Simulation summary

Compound; Symmetry; System; expt.; Theory; Remark; Electron work function [eV]
TaSi2; P6422, No. 181; (10-12)-oriented surface, outer planes as cut: Ta/Ta/Si/Si at depths of 0.0/0.4/0.5/0.8 Å; TaSi2 (P6222): work function 4.71 eV (298 K); RPBE//rev-vdW-DF2; "not checked against measurements; the surface reconstructs far from this termination"; 3.93